DFT results

When HfO2 (phase not stated) is measured, the formation enthalpy is -271.5 kcal/mol (298 K). When rutile HfO2 is calculated with revTPSS (remark: doubtful: it includes the strain energy of another functional's geometry), the formation energy from the elements is -3.51 eV atom⁻¹. We ran PBEsol+D3(BJ) on In7PAs5Sb [R3m, #160] (remark: doubtful: it includes the strain energy of another functional's geometry) and found that its formation energy from the elements is -0.09 eV atom⁻¹. When Pb5SSe4 [R-3m, #166] is calculated with DFT (PBEsol), the formation energy from the elements is -0.54 eV atom⁻¹. When ZrSn3S8 [C2/m, #12] is calculated with r2SCAN+rVV10 (remark: doubtful: it includes the strain energy of another functional's geometry), the formation energy from the elements is -0.88 eV atom⁻¹. We ran SevenNet-l3i5 (machine-learned potential) on TiSi3O8 [P2/m, #10] and found that its formation energy from the elements is -2.68 eV atom⁻¹. We ran DFT (PBE) on MgCdZn2O4 [P1, #1] (P1 order with 73% unlike pairs) and found that its formation energy from the elements is -1.62 eV atom⁻¹. We ran r2SCAN meta-GGA on In5Al2As5Sb2 [R3m, #160] and found that its formation energy from the elements is -0.36 eV atom⁻¹. We ran PBE+U on Cs4SbFeO5 [Cm, #8] and found that its formation energy from the elements is -1.66 eV atom⁻¹. When Ga2AlAs3 [Cm, #8] is calculated with PET-OMat-S (machine-learned potential), the formation energy from the elements is -0.38 eV atom⁻¹. We ran DFT (PBE) on BaAl2TiO6 [R32, #155] and found that its formation energy from the elements is -2.69 eV atom⁻¹. We ran PET-OMAD-S (machine-learned potential) on SrHfCu8Ge2 [Cmmm, #65] and found that its formation energy from the elements is -0.14 eV atom⁻¹. When PdNi5GeSi5 [Pmm2, #25] is calculated with MACE-MPA-0 (machine-learned potential) (remark: doubtful), the formation energy from the elements is -0.39 eV atom⁻¹.